Relaxed structures from a DFT study of these cases:
- an N dangling bond (backed by three Ga) with Se in place of the N near the interface of Al2O3 on Al0.25Ga0.75N(0001)
- an N dangling bond (backed by three Ga) near the interface of Al2O3 on Al0.25Ga0.75N(0001)

They can include metastable forms and reference structures, such as a clean host or a free molecule. Learned potentials proposed many of the starting structures, and made any amorphous part.

A periodic cell (Al71Ga56H3N74O79Se), relaxed in HSE06:
284
Lattice="11.4785 0 0 -0.4415 11.47 0 -0.3357 -0.4538 23.5157" pbc="T T T"
N 3.553 0.859 0.021
N 5.556 3.186 0.061
N 2.557 4.037 0.134
N 10.924 4.858 0.134
N 7.826 5.503 0.086
N 0.823 10.024 0.075
N 8.655 2.412 0.168
N 4.711 6.304 0.215
N 6.904 8.587 0.193
N 6.545 0.153 0.33
N 1.739 7.061 0.293
N 10.027 7.862 0.337
N 3.947 9.322 0.259
N 9.075 10.893 0.341
Al 5.205 1.452 0.736
Ga 2.331 2.209 0.73
Ga 7.308 3.735 0.702
Ga 10.355 3.113 0.761
Ga 4.33 4.492 0.784
Ga 1.215 5.249 0.818
Ga 9.543 6.038 0.824
Ga 6.526 6.771 0.792
Ga 2.572 10.613 0.765
Ga 10.927 11.195 0.815
Al 8.276 0.717 0.896
Al 3.482 7.574 0.857
Ga 0.359 8.31 0.864
Ga 8.633 9.083 0.911
Al 5.658 9.832 0.869
N 5.172 1.394 2.684
N 2.162 2.171 2.692
N 10.499 2.978 2.698
N 7.387 3.732 2.704
N 4.311 4.496 2.744
N 6.513 6.802 2.75
N 3.39 7.56 2.746
N 2.547 10.667 2.727
N 10.942 11.357 2.744
N 8.236 0.683 2.773
N 1.231 5.3 2.771
N 9.599 6.019 2.779
N 0.385 8.299 2.806
N 8.714 9.088 2.829
N 5.653 9.891 2.757
Al 6.498 0.181 3.349
Al 3.445 0.925 3.342
Ga 0.36 1.697 3.316
Ga 5.63 3.195 3.332
Ga 8.719 2.477 3.363
Ga 2.545 3.981 3.353
Ga 10.94 4.754 3.389
Ga 7.82 5.507 3.37
Ga 4.746 6.288 3.367
Al 1.677 7.041 3.387
Ga 10.059 7.809 3.396
Ga 6.943 8.579 3.419
Ga 3.863 9.365 3.355
Ga 0.81 10.108 3.403
Ga 9.152 10.887 3.401
N 6.518 0.178 5.249
N 3.401 0.896 5.258
N 0.308 1.722 5.287
N 8.778 2.477 5.319
N 5.64 3.213 5.29
N 2.539 3.975 5.303
N 10.922 4.706 5.345
N 7.806 5.545 5.323
N 4.79 6.315 5.322
N 1.661 7.034 5.284
N 10.031 7.838 5.345
N 3.836 9.387 5.306
N 0.822 10.126 5.346
N 6.984 8.563 5.368
N 9.169 10.839 5.351
Ga 8.282 0.68 5.93
Ga 5.172 1.429 5.906
Ga 2.089 2.19 5.941
Al 10.503 2.955 5.943
Ga 7.411 3.734 5.924
Ga 4.316 4.506 5.897
Ga 9.6 6.026 5.929
Al 6.526 6.806 5.92
Ga 3.425 7.582 5.923
Ga 0.344 8.327 5.943
Al 8.731 9.086 5.939
Ga 5.628 9.869 5.921
Al 2.548 10.631 5.928
Ga 11.387 -0.077 5.958
Ga 1.218 5.252 5.955
N 4.268 4.496 7.837
N 6.532 6.808 7.806
N 8.752 9.1 7.833
N 2.566 10.608 7.827
N -0.057 -0.048 7.917
N 8.284 0.706 7.887
N 5.158 1.445 7.856
N 2.055 2.227 7.92
N 10.5 2.903 7.855
N 7.437 3.701 7.875
N 1.25 5.226 7.93
N 9.618 6.011 7.869
N 3.432 7.623 7.874
N 0.348 8.316 7.89
N 5.584 9.877 7.867
Ga 5.626 3.236 8.442
Ga 4.757 6.299 8.419
Ga 6.961 8.62 8.443
Ga 6.5 0.193 8.505
Ga 3.393 0.923 8.511
Al 0.33 1.69 8.545
Al 8.75 2.45 8.461
Al 2.571 3.969 8.481
Ga 10.907 4.717 8.507
Ga 7.841 5.523 8.473
Ga 1.679 7.053 8.511
Ga 10.057 7.794 8.509
Al 3.856 9.38 8.472
Ga 0.808 10.096 8.537
Ga 9.196 10.888 8.502
N 8.779 2.472 10.343
N 4.77 6.279 10.338
N 5.605 3.271 10.377
N 2.653 3.98 10.391
N 7.812 5.537 10.42
N 6.939 8.7 10.376
N 3.855 9.415 10.367
N 9.217 10.885 10.448
N 6.462 0.208 10.465
N 3.367 0.893 10.48
N 0.305 1.683 10.495
N 10.876 4.699 10.477
N 1.695 7.029 10.483
N 10.063 7.76 10.455
N 0.851 10.044 10.502
Ga 7.406 3.716 10.918
Ga 1.235 5.2 10.892
Ga 5.124 1.514 11.027
Al 10.459 2.933 11.045
Al 4.385 4.561 10.988
Ga 6.505 6.868 10.962
Ga 3.497 7.599 10.972
Ga 8.749 9.109 11.002
Al 5.594 9.91 10.99
Ga 8.284 0.69 11.058
Ga 2.085 2.231 11.069
Ga 0.341 8.255 11.147
Al 2.554 10.601 11.11
Ga -0.057 -0.184 11.185
Ga 9.539 6.011 11.174
H 8.323 0.718 12.597
O 7.338 3.364 12.749
O 1.158 4.989 12.72
O 6.608 7.352 12.724
O 5.333 9.911 12.729
O 4.74 2.02 12.845
O 4.741 4.76 12.752
O 3.886 7.482 12.772
O 9.078 8.96 12.822
O 10.408 2.977 12.87
O 2.593 10.784 12.905
O 1.879 2.428 12.991
O 9.008 6.113 13.008
O 0.241 7.871 13.047
O -0.237 10.727 12.99
Al 5.694 3.38 13.627
Al 8.166 7.648 13.557
Al 0.512 3.565 13.671
Al 5.33 8.298 13.694
Al 8.759 2.849 13.752
Al 4.003 6.042 13.795
Al 0.841 6.37 13.787
Al 4.165 10.739 13.836
Al 10.583 9.192 13.948
Al 3.329 2.157 13.983
Al 1.145 11.147 14.189
O 8.704 1.279 14.626
O -0.362 5.349 14.594
O 2.419 6.166 14.643
O 5.558 0.4 14.815
O 4.159 3.522 14.844
Al 9.337 5.706 14.797
O 6.976 8.564 14.75
O 5.114 6.782 14.91
O 4.252 9.309 14.866
O 3.117 0.674 14.985
O 9.602 7.603 14.987
O 0.456 0.794 15.072
O 6.703 2.908 15.081
O 9.029 3.956 15.05
O 0.751 9.64 15.118
O 9.489 10.197 15.115
Al 10.181 0.448 15.265
Al 7.058 1.082 15.435
O 0.847 3.35 15.404
O 7.527 5.852 15.532
Al 8.019 9.542 15.836
Al 6.519 7.242 16.004
Al 7.507 4.138 16.18
Al -0.114 4.743 16.33
Al 4.53 0.748 16.354
Al 2.365 6.345 16.414
O 7.283 11.009 16.402
Al 0.563 1.93 16.564
Al 4.356 3.854 16.586
Al 4.036 9.028 16.555
O 2.524 8.096 16.722
O 10.327 1.292 16.783
O 9.752 5.695 16.816
Al 0.993 9.097 16.767
O 0.745 6.151 16.851
Al 9.65 7.475 16.911
O 6.163 1.33 17.034
O 7.991 8.173 16.974
O 3.823 2.258 17.127
O 5.934 4.41 17.227
O 5.317 7.945 17.218
O 3.27 5.105 17.283
O 10.809 8.782 17.301
O 3.961 10.658 17.298
O -0.196 3.418 17.561
O 8.496 3.709 17.665
Al 7.176 0.28 17.927
O 1.528 1.317 18.002
Al 9.622 2.394 17.954
O 1.562 9.793 18.353
O 8.498 1.111 18.631
Al 9.07 5.252 18.556
Al 3.243 2.225 18.796
O 9.721 7.123 18.857
Al 5.066 7.584 18.939
Al 5.88 4.548 19.045
Al 10.284 9.222 18.974
Al 1.53 -0.102 19.105
O 5.912 10.702 19.085
O 2.097 3.588 19.211
Al 2.925 5.214 19.245
O 8.684 10.017 19.209
Al 4.094 10.566 19.214
O -0.634 10.936 19.202
O 4.644 5.922 19.293
O 3.739 8.73 19.255
Al 0.265 3.391 19.35
O 1.674 6.557 19.351
O 3.416 0.527 19.474
O 10.554 2.076 19.496
O 4.763 3.208 19.528
O 10.619 4.857 19.494
Al 1.945 8.36 19.526
Al 9.836 0.403 19.573
O 7.517 5.118 19.578
Al -0.196 6.58 19.695
Al 7.113 9.599 19.729
O 6.488 8.011 19.808
O 0.115 8.432 19.961
O 1.2 11.053 20.992
O 6.676 2.02 21.221
O 0.551 3.629 21.211
O 3.049 5.039 21.173
O 3.997 10.513 21.189
O 9.172 0.512 21.258
O 2.054 8.544 21.35
O 3.387 2.201 21.443
Al 5.191 2.87 21.407
O 5.778 4.684 21.434
Al 3.2 0.362 21.54
O 8.917 3.77 21.497
Al 7.573 5.044 21.518
O 10.792 6.307 21.458
O 7.229 9.655 21.5
O 8.005 6.838 21.616
O 4.818 7.553 21.6
O 10.017 9.207 21.637
Al 0.482 9.489 21.629
Al 10.569 4.492 21.727
Al 8.289 2.04 21.777
Al 2.232 3.567 21.76
Al 6.611 7.984 21.757
Al 4.459 5.815 21.862
Al 3.666 8.912 21.905
Al 9.609 7.473 22.024
Al 8.729 10.397 22.03
H 6.234 -0.323 22.821
H 1.373 6.638 22.789
Se 0.012 1.224 23.062
